Calculated properties

When Ba6HfO8 in Fm-3m, #225 is calculated with r2SCAN, the crystallographic density Dx is 6.02 g/cm^3, the decomposition energy (negative if stable) is 67 meV/atom and the cohesive energy (E_coh) is 5.76 eV per atom. We ran r2SCAN+rVV10 on TlSe-type InGaTe2 in I4/mcm, #140 and found that its crystallographic density Dx is 6.12 g/cm^3, its decomposition energy (negative if stable) is 79 meV/atom, its cohesive energy (E_coh) is 3.02 eV per atom and its D(EF) is 0.05 per eV per atom. We ran BEEF-vdW on Th4Pd15Zn in P4/mmm, #123 and found that its crystallographic density Dx is 11.63 g/cm^3, its decomposition energy (negative if stable) is 0 meV/atom and its D(EF) is 0.16 per eV per atom. When TbZn3P3 in P6_3/mmc, #194 is calculated with r2SCAN, the crystallographic density Dx is 5.49 g/cm^3 and the decomposition energy (negative if stable) is -20 meV/atom. When Pb2Zr3O8 in C2/m, #12 is calculated with r2SCAN, the crystallographic density Dx is 6.49 g/cm^3, the decomposition energy (negative if stable) is 91 meV/atom and the cohesive energy (E_coh) is 6.38 eV per atom. When CaSi7P10 in P1 is calculated with r2SCAN, the crystallographic density Dx is 2.49 g/cm^3, the decomposition energy (negative if stable) is 23 meV/atom and the cohesive energy (E_coh) is 4.12 eV per atom. We ran r2SCAN on Mn2B3 in Cmcm, #63 and found that its crystallographic density Dx is 5.79 g/cm^3, its decomposition energy (negative if stable) is 36 meV/atom, its cohesive energy (E_coh) is 5.36 eV per atom and its D(EF) is 0.43 per eV per atom. When Hf2Bi in I4/mmm, #139 is calculated with r2SCAN, the crystallographic density Dx is 13.29 g/cm^3, the decomposition energy (negative if stable) is 77 meV/atom, the cohesive energy (E_coh) is 5.14 eV per atom and the D(EF) is 0.78 per eV per atom. When MgBe2Se3 in Cc, #9 is calculated with r2SCAN+rVV10, the crystallographic density Dx is 3.91 g/cm^3, the decomposition energy (negative if stable) is 56 meV/atom and the cohesive energy (E_coh) is 4.01 eV per atom. We ran r2SCAN on YIr3 in R-3m, #166 and found that its crystallographic density Dx is 15.75 g/cm^3, its decomposition energy (negative if stable) is 12 meV/atom, its cohesive energy (E_coh) is 7.02 eV per atom and its D(EF) is 0.91 per eV per atom. When Bi2Se in P-3m1, #164 is calculated with r2SCAN+D4, the crystallographic density Dx is 8.58 g/cm^3, the decomposition energy (negative if stable) is 7 meV/atom and the D(EF) is 0.05 per eV per atom. When Mg5Ga2 in Ibam, #72 is calculated with r2SCAN, the crystallographic density Dx is 3.09 g/cm^3, the decomposition energy (negative if stable) is -11 meV/atom, the cohesive energy (E_coh) is 2.18 eV per atom and the D(EF) is 0.34 per eV per atom.